DFT results

HSE06@PBE predicts that In3Al2GaN6 (Cm) has a computed VBM–CBM gap of 2.06 eV. optB88-vdW gives the intermetallic CoPd (110) surface (Pmmm) (thickness t = 4.2 Å) a computed VBM–CBM gap of 0.00 eV. When bulk Pd0.5Co0.5 (alloy) is measured, the band gap is 0 eV (metallic, no gap).